Formula & Symmetry & Functional & Result \\
\hline
intermetallic Y$_2$Ir$_3$Al & R$\bar{3}$m & r2SCAN & shear elastic modulus 69.1 GPa; Young modulus 183 GPa; Poisson ratio (ν) 0.32; ρ$_{calc}$ 12.1 g/cm^3; hydrostatic bulk modulus 172 GPa; universal elastic anisotropy index 0.86 \\
intermetallic Ti$_6$InAl$_5$ & Immm & r2SCAN & shortest Al–Al bond length 2.79 Å; Ti–Al nearest-neighbor distance 2.79 Å; In–Al nearest-neighbor distance 2.85 Å \\
cesium potassium zirconium sulfide (CsKZrS$_3$) & C2/c & r2SCAN+rVV10 & theoretical smallest direct band-gap energy E$_g$,dir 2.49 eV \\
C$_{14}$H$_{24}$Cl$_2$N$_4$O$_{10}$ & P$\bar{1}$ & r2SCAN+rVV10 & volume 9 A^3/atom \\